DFT results

5-fold site of α-AlF3(01-12), ligand transfer F* + AlCl3 → Cl* + AlFCl2, which hands Cl to a top Al atom (originally bonded to 5 F), cell area 1.92 nm² / RPBE//r2SCAN+rVV10 (remark: not checked against measurements) / adsorption energy of the reactant in the initial state, negative when bound -1.06 eV
Os3MgB4 (No. 63), after r2SCAN structural relaxation, unit cell with a < c < b / r2SCAN + Boltzmann transport with a constant mean free path (remark: this method missed its lab check; the bands' parts of the mean Hall coefficient nearly cancel, so unequal scattering could change even its sign; so anisotropic that a polycrystal's value can lie far from the mean) / effective carrier density derived from the magnitude of the averaged Hall coefficient at 295 K 14.4 ×10²² cm⁻³ / Hall-effect mobility at 295 K per nm of carrier mean free path 0.251 cm²/Vs
bare copper (110) facet, etch step SF6(g) → 2 F (each on 2 Cu) + SF4 (on 1 Cu), where the SF4 is held only through its F, with no bond from its S to the surface (SF6 breaking its S-F bond), cell area 1.08 nm² / rev-vdW-DF2//r2SCAN+rVV10 (remark: not checked against measurements) / adsorption energy of the reactant in the initial state, negative when bound -0.17 eV / energy of the product relative to the separated reactants -2.96 eV
6-atom titanium cluster supported on bare β-Mo2N(001), no chemical reaction with the support / PBEsol (remark: the same calculation in r2SCAN+rVV10 missed its lab check; rests on an intact structure that is metastable against reacting with the surface) / energy of the heaped or upright form less the flat-lying form 0.93 eV